With transition-state theory on r²SCAN+rVV10, we obtain for the reaction [CHO2]* + Ru(EtCp)2 → EtCp* + [CHO2]Ru(EtCp) (Ru(EtCp)2 = bis(ethylcyclopentadienyl)ruthenium) at a full inhibitor layer of HCOOH (bound by HCOOH + OH* → CHO2* + H2O; 4.1 per nm²) on a-SiO₂ (4.1 OH/nm²) (1.45 nm² supercell, gas pressure 10 Pa) (remark: not checked against measurements; from a constrained structure, not a true saddle; one patch of a glass that a learned potential made; the slab has a lower form; with estimated vibrations) a log10 of the net rate per site in s⁻¹ at 150 °C, ignoring competing reactions of -35.8, a log10 of the net rate per site in s⁻¹ at 250 °C, ignoring competing reactions of -29.6 and a log10 of the net rate per site in s⁻¹ at 350 °C, ignoring competing reactions of -25.3.